DFT results

orthorhombic Ga2BP3 in Imm2, No. 44 was studied in RPBE, where its calculated minimum direct band gap equals 1.183 eV.